DFT results

At the PBEsol level, Ni3Ag2CuSn2 (Pm) shows a V/N of 14.5 Å3/atom.
According to PET-OMat-S (machine-learned potential), AlCuMo3Nb3 (Pmm2) has a lowest optical-branch frequency at the BZ center (negative for an imaginary mode) of 69.31 cm-1.
At the GFN1-xTB (tight binding) level, Mo3VS6Se2 (Pm) (remark: doubtful: it relaxed to a cell whose proportions differ from the given one's by over 8%; without LO-TO splitting) shows a maximum zone-center phonon frequency (no LO-TO splitting) of 389 cm-1.
At the r2SCAN level, Bi2PbTe4 (I-4m2) (at a pressure of 6 GPa) shows a V/N of 32.4 Å3/atom.